Computed values

Within PBEsol on HSE06 geometries, a defect pair of a vanadium-on-silicon substitution and a carbon vacancy in 4H-SiC (4H polytype, charge -2, spin 1/2, on the hexagonal site of C and the quasi-cubic site of Si, about Cs symmetry, nucleus: C with 3 Si at 1.84 to 1.86 Å and 1 V at 2.26 Å, 2.26 Å from the atom with the most spin) is found to have an isotropic ¹³C hyperfine coupling constant of -16.3 MHz, a dipolar part of the ¹³C hyperfine interaction, (A∥ − A$_{iso}$)/2 of 1.04 MHz and a net unpaired spin inside the atomic Voronoi polyhedron of 0.006 electrons.

Within PBEsol on HSE06 geometries, a defect pair of a substitutional germanium atom and a substitutional magnesium atom (GeC–MgC) in cubic diamond (C) (charge +1, spin 1/2, about Cs symmetry, nucleus: C with 4 C at 1.48 to 1.57 Å, 1.48 Å from the atom with the most spin, mean of 2 alike) is found to have an isotropic ¹³C hyperfine coupling constant of -7.42 MHz, a dipolar part of the ¹³C hyperfine interaction, (A∥ − A$_{iso}$)/2 of 2.36 MHz and a net unpaired spin inside the atomic Voronoi polyhedron of 0.012 electrons.